Computed values

Within evGW0@r²SCAN, Al2NP (Pmn21) (+1.5% biaxial strain in the (001) plane) is found to have a calculated minimum direct band gap of 1.559 eV.
Ga$_{3}$Al$_{2}$N$_{4}$P (Cm, #8) was studied in HISS, where its calculated minimum direct band gap equals 2.134 eV and its directional harmonic mean hole mass ⟨1/m$_{h}$*⟩⁻¹ equals 0.373 mₑ.
zirconia (P4$_{2}$/nmc, #137) (+3% uniaxial strain along [100]) was studied in HSE12, where its calculated minimum direct band gap equals 6.155 eV. Experiment gives ZrO2 (tetragonal, P42/nmc) a smallest direct gap of 5.87 eV (film, nanostructure, 5 nm layers in Al2O3 nanolaminate, Al2O3 absorption subtracted, optical transmission and reflection).
CsPbBiF$_{6}$ (P312, #149) was studied in HSE06 hybrid DFT, where its calculated minimum direct band gap equals 4.736 eV.